{"formula": "C-type Y2O3", "case": "Hf_Y-N_O complex, charge -1, spin 1/2, on the Y site with 6 O at a mean 2.28 Å, about C1 symmetry, nucleus: O with 4 Y at 2.22 to 2.29 Å, 4.16 Å from the atom with the most spin", "xc": "DD-PBE0 on HSE06 geometries", "isotropic ¹⁷O hyperfine coupling a [MHz]": -16.6, "axial ¹⁷O hyperfine coupling b (A∥ = a + 2b) [MHz]": -3.55, "quadrupole coupling eQVzz/h of ¹⁷O [MHz]": -0.90, "net spin on the atom (in its Voronoi cell) [electrons]": 0.067}
{"formula": "HfZrO4", "sg": "Pc", "case": "Mg_Hf-V_O complex, polar orthorhombic phase, Hf and Zr in alternate (001) planes, charge -1, spin 1/2, on the O site with 2 Hf and 1 Zr at a mean 2.11 Å, about C1 symmetry, nucleus: O with 1 Hf at 2.01 Å, 1 Zr at 2.10 Å and 1 Mg at 2.12 Å, 3.14 Å from the atom with the most spin", "xc": "r²SCAN on HSE06 geometries", "remark": "in a test radical the isotropic part was over 25% off the all-electron value", "isotropic ¹⁷O hyperfine coupling a [MHz]": -23.4, "axial ¹⁷O hyperfine coupling b (A∥ = a + 2b) [MHz]": -3.36}
{"formula": "sapphire (Al2O3)", "case": "Cr_Al, charge -1, spin 2, about C1 symmetry, nucleus: O with 3 Al at 1.80 to 1.92 Å and 1 Cr at 2.20 Å, 2.2 Å from the atom with the most spin", "xc": "HSE06", "isotropic ¹⁷O hyperfine coupling a [MHz]": -12.2, "axial ¹⁷O hyperfine coupling b (A∥ = a + 2b) [MHz]": -1.54, "quadrupole coupling eQVzz/h of ¹⁷O [MHz]": 2.88, "field-gradient asymmetry η": 0.65, "net spin on the atom (in its Voronoi cell) [electrons]": 0.055, "net s spin on the atom (in its PAW sphere) [electrons]": 0.005}
{"formula": "periclase (MgO)", "case": "Ga_Mg-Li_Mg complex, charge -1, spin 1/2, about C2v symmetry, nucleus: O with 5 Mg at 2.02 to 2.10 Å, 2.34 Å from the atom with the most spin, mean of 2 alike", "xc": "PBEsol on HSE06 geometries", "remark": "this charge is never the stable one", "isotropic ¹⁷O hyperfine coupling a [MHz]": -108, "axial ¹⁷O hyperfine coupling b (A∥ = a + 2b) [MHz]": -9.62, "quadrupole coupling eQVzz/h of ¹⁷O [MHz]": -0.67, "net spin on the atom (in its Voronoi cell) [electrons]": 0.075}
{"formula": "monoclinic HfO2", "case": "Tc incorporated on the Hf sublattice, charge 0, spin 3/2, about C1 symmetry, nucleus: O with 1 Tc at 1.93 Å and 2 Hf at 2.06 to 2.16 Å, 1.93 Å from the atom with the most spin", "xc": "r²SCAN on HSE06 geometries", "remark": "in a test radical the isotropic part was over 25% off the all-electron value", "isotropic ¹⁷O hyperfine coupling a [MHz]": -4.97, "axial ¹⁷O hyperfine coupling b (A∥ = a + 2b) [MHz]": 3.46}
{"formula": "baddeleyite (ZrO2)", "case": "Mo_Zr, charge +1, spin 1/2, about C1 symmetry, nucleus: O with 1 Mo at 1.93 Å and 2 Zr at 2.15 to 2.24 Å, 1.93 Å from the atom with the most spin", "xc": "PBEsol on HSE06 geometries", "isotropic ¹⁷O hyperfine coupling a [MHz]": 1.26, "axial ¹⁷O hyperfine coupling b (A∥ = a + 2b) [MHz]": -6.15, "quadrupole coupling eQVzz/h of ¹⁷O [MHz]": -2.59, "net spin on the atom (in its Voronoi cell) [electrons]": 0.035}
{"formula": "alpha-quartz GeO2", "sg": "P3121", "case": "Hf on Ge's site next to a vacancy of O, charge +1, spin 1/2, about C1 symmetry, nucleus: O with 2 Ge at 1.74 to 1.78 Å, 1.78 Å from the atom with the most spin", "xc": "r²SCAN on HSE06 geometries", "remark": "this charge is never the stable one; in a test radical the isotropic part was over 25% off the all-electron value", "isotropic ¹⁷O hyperfine coupling a [MHz]": -33.2, "axial ¹⁷O hyperfine coupling b (A∥ = a + 2b) [MHz]": -22.6}
{"formula": "anatase (TiO2)", "case": "Zn_Ti, charge -1, spin 1/2, about C2v symmetry, nucleus: O with 2 Ti at 2.07 Å and 1 Zn at 2.21 Å, with the most spin", "xc": "PBEsol on HSE06 geometries", "remark": "this charge is never the stable one", "isotropic ¹⁷O hyperfine coupling a [MHz]": -27.6, "axial ¹⁷O hyperfine coupling b (A∥ = a + 2b) [MHz]": -104, "quadrupole coupling eQVzz/h of ¹⁷O [MHz]": -10.8, "net spin on the atom (in its Voronoi cell) [electrons]": 0.723}
{"formula": "β-Ga2O3", "sg": "C2/m", "case": "Hg_Ga, charge +1, spin 1, on the Ga site with 6 O at a mean 2.00 Å, about Cs symmetry, nucleus: O with 2 Ga at 1.83 Å and 1 Hg at 2.09 Å, 2.09 Å from the atom with the most spin", "xc": "DD-PBE0 on HSE06 geometries", "isotropic ¹⁷O hyperfine coupling a [MHz]": -34.0, "axial ¹⁷O hyperfine coupling b (A∥ = a + 2b) [MHz]": -14.3, "quadrupole coupling eQVzz/h of ¹⁷O [MHz]": 8.57, "net spin on the atom (in its Voronoi cell) [electrons]": 0.164}
{"formula": "low quartz (SiO2)", "case": "Re_Si, charge 0, spin 1/2, about C2 symmetry, nucleus: O with 2 Si at 1.61 to 1.62 Å, 3.47 Å from the atom with the most spin, mean of 2 alike", "xc": "DD-PBE0 on HSE06 geometries", "isotropic ¹⁷O hyperfine coupling a [MHz]": -0.39, "axial ¹⁷O hyperfine coupling b (A∥ = a + 2b) [MHz]": -0.27, "quadrupole coupling eQVzz/h of ¹⁷O [MHz]": -5.59, "net spin on the atom (in its Voronoi cell) [electrons]": 0.000}
{"formula": "zircon-type HfSiO4", "case": "B_Si-V_O complex, charge +2, spin 1/2, about Cs symmetry, nucleus: O with 1 B at 1.34 Å and 2 Hf at 2.19 to 2.31 Å, 2.39 Å from the atom with the most spin, mean of 2 alike", "xc": "PBEsol on HSE06 geometries", "isotropic ¹⁷O hyperfine coupling a [MHz]": -3.54, "axial ¹⁷O hyperfine coupling b (A∥ = a + 2b) [MHz]": -14.5, "quadrupole coupling eQVzz/h of ¹⁷O [MHz]": -2.30, "net spin on the atom (in its Voronoi cell) [electrons]": 0.089}
{"formula": "bixbyite In2O3", "case": "C_O-Ga_In complex, charge +3, spin 1/2, on the In site with 6 O at a mean 2.19 Å, about C1 symmetry, nucleus: O with 4 In at 2.13 to 2.34 Å, 2.13 Å from the atom with the most spin", "xc": "DD-PBE0 on HSE06 geometries", "remark": "probably depends on the cell's size", "isotropic ¹⁷O hyperfine coupling a [MHz]": -76.7, "axial ¹⁷O hyperfine coupling b (A∥ = a + 2b) [MHz]": -3.61, "quadrupole coupling eQVzz/h of ¹⁷O [MHz]": 3.16, "net spin on the atom (in its Voronoi cell) [electrons]": 0.037}
{"formula": "InGaZnO4", "sg": "P2/m", "case": "Li_Zn-W_In complex, Ga and Zn ordered in rows, charge +1, spin 1/2, on the In site with 6 O at a mean 2.19 Å, about C1 symmetry, nucleus: O with 1 W at 2.00 Å, 1 Zn at 2.06 Å and 2 In at 2.22 to 2.24 Å, 2.0 Å from the atom with the most spin", "xc": "PBEsol on HSE06 geometries", "remark": "sensitive to the k-mesh", "isotropic ¹⁷O hyperfine coupling a [MHz]": -7.44, "axial ¹⁷O hyperfine coupling b (A∥ = a + 2b) [MHz]": -4.78, "quadrupole coupling eQVzz/h of ¹⁷O [MHz]": -0.55, "net spin on the atom (in its Voronoi cell) [electrons]": 0.045}
{"formula": "wurtzite ZnO", "case": "Ag_Zn-N_O complex, charge 0, spin 1, about C1 symmetry, nucleus: O with 3 Zn at 1.94 to 1.95 Å and 1 Ag at 2.23 Å, 3.46 Å from the atom with the most spin", "xc": "PBEsol on HSE06 geometries", "remark": "the ground state is unsure", "isotropic ¹⁷O hyperfine coupling a [MHz]": -6.84, "axial ¹⁷O hyperfine coupling b (A∥ = a + 2b) [MHz]": -5.14, "quadrupole coupling eQVzz/h of ¹⁷O [MHz]": 0.86, "net spin on the atom (in its Voronoi cell) [electrons]": 0.083}